Crystal, Space group, System, Method, Remark, Result
ordered AlAs₀.₅Sb₀.₅, P-4m2, -, DFT (PBEsol), -, atomic volume 25.9 Å³ per atom
CuAl2O2S2, Imma, -, DFT (PBE), -, mean density of states in a window of roughly ±0.4 eV centred on E_F 0.267 states/eV per atom
Sr2PbTiO6, P4/mmm, -, PBE+U, -, computed direct band gap 0.907 eV
PbSrTi₂O₆, P4mm, -, WC, -, atomic volume 12.1 Å³ per atom
Ta₂HfNbV₂C₄, Pm, -, revTPSS, -, atomic volume 12.1 Å³ per atom
InGa2N2As, P3m1, -3% biaxial strain in the (11-20) plane, DFT (PBEsol), -, out-of-plane strain ε_⊥ for the (11-20) orientation 2.576 %
LuInO3, I4/mcm, -, PW91, doubtful: it includes the strain energy of another functional's geometry, formation energy per atom -2.19 eV per atom
BiRuO₃, R3c, -, PW91, doubtful: it includes the strain energy of another functional's geometry, formation energy per atom -0.93 eV per atom